Simulation summary

compound  symmetry  functional  mean interatomic distance between tin and its 4 nearest neighbouring atoms [Å]
Sn3SiS8  C2  GGA-PBE  2.438